DFT results

Q: What does optB88-vdW//r2SCAN+rVV10 give for tetrakis(tert-butoxo)hafnium adsorbed on a full inhibitor layer of butanethiol (bound by BuSH → C4H9S* + ½ H2; 6.1 per nm²), less one molecule per cell, on bare W(110) (1.48 nm² cell) (remark: not checked against measurements; the reference layer relaxed to a lower form)?
A: The molecular adsorption energy, E(surface + molecule) − E(surface) − E(molecule) is -1.34 eV.

Task: estimate the rev-vdW-DF2//r2SCAN+rVV10 result for tricarbonyl(trimethylenemethane)ruthenium adsorbed on a full inhibitor layer of butyltrihydroxysilane (bound by Si(nBu)(OH)3 → SiC4H11O3* + ½ H2; 5.1 per nm²) on clean ruthenium (0001) surface (supercell area of 1.57 nm²) (remark: not checked against measurements).
Answer: molecular adsorption energy, E(surface + molecule) − E(surface) − E(molecule) -0.33 eV

Task: estimate the ωB97M-V//r2SCAN+rVV10 result for methoxo(methyl)bis(methylcyclopentadienyl)hafnium adsorbed on amorphous Si3N4 slab terminated by F (4.3 per nm²) and NH (4.3 per nm²) (supercell area of 1.16 nm²) (remark: not checked against measurements; one patch of a glass that a learned potential made; the slab has a lower form).
Answer: molecular adsorption energy, E(surface + molecule) − E(surface) − E(molecule) -1.15 eV

Q: What does rev-vdW-DF2//r2SCAN+rVV10 give for dicarbonyl(cyclopentadienyl)cobalt adsorbed on a full inhibitor layer of bis(dimethylamino)dimethylsilane (bound by SiMe2(NMe2)2 + H* → SiC4H12N* + C2H7N; 2.1 per nm²), less one molecule per cell, on amorphous SiO2 with 4.1 OH per nm² (1.45 nm² cell) (remark: not checked against measurements; one patch of a glass that a learned potential made; the reference layer relaxed to a lower form; the slab has a lower form)?
A: The molecular adsorption energy, E(surface + molecule) − E(surface) − E(molecule) is -0.59 eV.

Q: What does rev-vdW-DF2//r2SCAN+rVV10 give for tetrakis(dimethylamido)hafnium adsorbed on a full inhibitor layer of butyltrihydroxysilane (bound by Si(nBu)(OH)3 + OH* → SiC4H11O3* + H2O; 4.2 per nm²) on amorphous HfO2 with 6.7 OH/nm² (supercell area of 1.19 nm²) (remark: not checked against measurements; one patch of a glass that a learned potential made; the reference layer relaxed to a lower form)?
A: The molecular adsorption energy, E(surface + molecule) − E(surface) − E(molecule) is -0.67 eV.

Task: estimate the rev-vdW-DF2//r2SCAN+rVV10 result for SiH3(NSi2H6) adsorbed on a full inhibitor layer of aniline (bound by aniline → C6H6N* + ½ H2; 4.5 per nm²) on clean TiN(100) surface (supercell area of 1.78 nm²) (remark: not checked against measurements; its electronic state is in doubt).
Answer: molecular adsorption energy, E(surface + molecule) − E(surface) − E(molecule) -0.31 eV

Task: estimate the r2SCAN+rVV10 result for WOCl4 adsorbed on a full inhibitor layer of (dimethylamino)trimethylsilane (bound by SiMe3(NMe2) + H* → SiC3H9* + C2H7N; 2.7 per nm²), less one molecule per cell, on amorphous Al2O3 with 7.2 OH/nm² (supercell area of 1.11 nm²) (remark: not checked against measurements; one patch of a glass that a learned potential made; the adsorbed precursor has a lower state, perhaps behind a barrier; the slab has a lower form).
Answer: molecular adsorption energy, E(surface + molecule) − E(surface) − E(molecule) -1.34 eV

Task: estimate the r2SCAN+rVV10 result for H2 adsorbed on model native oxide of Mo (amorphous MoO3, 4.1 OH per nm²) bearing O-MoO2Br* from O-H* + MoO2Br2 → O-MoO2Br* + HBr (supercell area of 1.46 nm²) (remark: not checked against measurements; one patch of a glass that a learned potential made; the precursor's own reaction is doubtful).
Answer: molecular adsorption energy, E(surface + molecule) − E(surface) − E(molecule) -0.07 eV

Q: What does rev-vdW-DF2//r2SCAN+rVV10 give for bis(ethylcyclopentadienyl)ruthenium adsorbed on a full inhibitor layer of butanethiol (bound by BuSH → C4H9S* + ½ H2; 5.0 per nm²) on Mo(110), with half a layer of O in threefold hollows (2×1) (1.82 nm² cell) (remark: not checked against measurements)?
A: The molecular adsorption energy, E(surface + molecule) − E(surface) − E(molecule) is -0.71 eV.

Task: estimate the HSE06-D3(BJ)//r2SCAN+rVV10 result for TiCl4 adsorbed on a full inhibitor layer of acetylacetone (enol) (bound by Hacac + OH* → C5H7O2* + H2O; 2.0 per nm²), less one molecule per cell, on amorphous TiO2 with 4.1 OH/nm² (supercell area of 1.46 nm²) (remark: not checked against measurements; a better pose may have been missed; one patch of a glass that a learned potential made).
Answer: molecular adsorption energy, E(surface + molecule) − E(surface) − E(molecule) -1.22 eV

Task: estimate the rev-vdW-DF2//r2SCAN+rVV10 result for MoCl5 adsorbed on a full inhibitor layer of aniline (bound by aniline → C6H6N* + ½ H2; 3.0 per nm²), less one molecule per cell, on clean rhodium (111) surface (supercell area of 0.99 nm²) (remark: not checked against measurements; its electronic state is in doubt; r2SCAN+rVV10's magnetism here may be an artefact).
Answer: molecular adsorption energy, E(surface + molecule) − E(surface) − E(molecule) -2.49 eV

Q: What does optB88-vdW//r2SCAN+rVV10 give for tricarbonyl(trimethylenemethane)ruthenium adsorbed on a full inhibitor layer of (dimethylamino)dimethyl(octyl)silane (bound by SiMe2(nOct)(NMe2) → SiC12H28N* + ½ H2; 1.3 per nm²), less one molecule per cell, on clean copper (111) surface (supercell area of 1.48 nm²) (remark: not checked against measurements)?
A: The molecular adsorption energy, E(surface + molecule) − E(surface) − E(molecule) is -0.71 eV.

Task: estimate the HSE06-D3(BJ)//r2SCAN+rVV10 result for H2 adsorbed on wurtzite CoO(0001) with 5.7 bridging OH per nm² (a model of cobalt's native oxide), carrying the product of O-H* + Mo(NMe2)4 → O-Mo(NMe2)3* + HNMe2 (1.40 nm² cell) (remark: not checked against measurements; the precursor's own reaction is doubtful; the reference surface relaxed to a lower form).
Answer: molecular adsorption energy, E(surface + molecule) − E(surface) − E(molecule) -0.13 eV

Task: estimate the rev-vdW-DF2//r2SCAN+rVV10 result for HfCl4 adsorbed on a full inhibitor layer of aniline (bound by aniline + OH* → C6H6N* + H2O; 4.9 per nm²) on hydroxylated wurtzite ZnO(0001), with 5.6 bridging OH per nm² (1.44 nm² cell) (remark: not checked against measurements; the polar slab has an unscreened field).
Answer: molecular adsorption energy, E(surface + molecule) − E(surface) − E(molecule) -0.36 eV

Q: What does optB88-vdW//r2SCAN+rVV10 give for MoO2Cl2 adsorbed on bare β-Mo2N(001) (supercell area of 1.44 nm²) (remark: not checked against measurements; its electronic state is in doubt; r2SCAN+rVV10's magnetism here may be an artefact; the slab has a lower form)?
A: The molecular adsorption energy, E(surface + molecule) − E(surface) − E(molecule) is -5.15 eV.

Task: estimate the r2SCAN+rVV10 result for H2O adsorbed on a full inhibitor layer of butylphosphonic acid (bound by BuPO3H2 → PC4H10O3* + ½ H2; 5.4 per nm²) on clean cobalt (0001) surface (supercell area of 1.47 nm²) (remark: this method missed its lab check on layers' densities and losses).
Answer: molecular adsorption energy, E(surface + molecule) − E(surface) − E(molecule) -0.27 eV